Simulation summary

PBEsol ΔSCF on r²SCAN+rVV10 geometries gives a surface Si atom (bonded to Cl, Si and Ge, and to 2 F of the adsorbate; 1.7 Å below the adsorbate-free surface's top heavy atom) beside reacted XeF2 (split into Xe (with no bond to the surface), F (on Ge and Si) and F (on Si)) on Si0.5Ge0.5(100)-(2×1), with one Cl on each dimer atom (coverage 0.82 per nm²) (remark: its lab check passed, but had no case like this; one random arrangement of the alloy; other products may be lower) a binding energy Eb of the silicon 2p3/2 level with respect to the vacuum level of the surface without adsorbates (calibrated to one measured line) of 107.47 eV and a binding energy offset of the silicon 2p3/2 photoemission peak from the substrate's own peak of 2.11 eV.